Computed values

CaCuScSe3 in Cmcm, #63; DFT-r2SCAN; heat of formation -1.63 eV per atom
Sr4AlNbO8 in P21/c; DFT-r2SCAN; heat of formation -3.20 eV per atom
C21H25NO6 in P1, #1; r2SCAN+rVV10; heat of formation -0.27 eV per atom
Na4YbGe2Se6 in C2; DFT-r2SCAN; heat of formation -1.17 eV per atom
SrPdSn2 in Cmcm; DFT-r2SCAN; heat of formation -0.71 eV per atom
NaSrPt6B2 in P6/mmm; DFT-r2SCAN; heat of formation -0.62 eV per atom
BaTiSiO5 in C2/c; DFT-r2SCAN; heat of formation -3.23 eV per atom
Cr3Mn in P4/mmm; DFT-r2SCAN; heat of formation 0.02 eV per atom
Mg5Rh4Pt in P4/mmm; DFT-r2SCAN; heat of formation -0.56 eV per atom
P2PdSr in Cmcm, #63; DFT-r2SCAN; heat of formation -0.87 eV per atom
Cd2Cl9K3Mg in P-3m1, #164; r2SCAN+rVV10; heat of formation -1.92 eV per atom
Al2In3La2 in C2/m, #12; DFT-r2SCAN; heat of formation -0.51 eV per atom
CaPd2Sr2 in P4/mbm, #127; DFT-r2SCAN; heat of formation -0.53 eV per atom
CePm3S8Tl4 in R-3m, #166; r2SCAN+rVV10; heat of formation -1.69 eV per atom
Mn2PtS6 in C2/m; r2SCAN+rVV10; heat of formation -0.66 eV per atom
Ca6Zn2N in P21/c; DFT-r2SCAN; heat of formation -0.41 eV per atom